Simulation summary

## Al3Sb4 in R3m, (11-23) surface
r²SCAN+rVV10 results
surface energy: 0.72 J/m2